Simulation summary

Q: What does RPBE//rev-vdW-DF2 give for IrH(CO)* on Ir(111) (remark: the same calculation in rev-vdW-DF2 missed its lab check)?
A: The formation energy relative to Ir(s), CH4(g), H2O(g) and H2(g) is 1.88 eV.

Q: What does optB88-vdW//rev-vdW-DF2 give for COOH adsorbed on the Mo(110) surface precovered with 2.7 × 10^14 CH2CHCH2/cm² (in-plane cell area 1.12 nm²) (remark: the same calculation in rev-vdW-DF2 missed its lab check on clean surfaces)?
A: The formation energy taking H2O(g), CH4(g) and H2(g) as reference states is 0.50 eV and the ΔE_ads relative to the clean surface (positive = weaker adsorption) is -0.01 eV.

Task: estimate the optB88-vdW//rev-vdW-DF2 result for Ti(CH3NCH2)(N(CH3)2)3 adsorbed on Si-terminated C54-TiSi2(111) (remark: the same calculation in rev-vdW-DF2 missed its lab check).
Answer: formation energy relative to Ti(s), CH4(g), NH3(g) and H2(g) 4.03 eV

Task: estimate the HISS result for interstitial hydrogen near the interface between amorphous HfO2 and the underlying amorphous InGa3Zn2O8 (z = 4.9 Å into a-InGa3Zn2O8 (z = 0 at interface 1), nearest bonded atoms 1 O at q = +1, 1 Ga and 1 Zn at q = -1, ε_F = ε_VBM of a-InGa3Zn2O8, μ set by molecular H2) (remark: one site in one model; its depth differs with its charge; not checked against measurements).
Answer: defect formation energy in charge state +1 -4.15 eV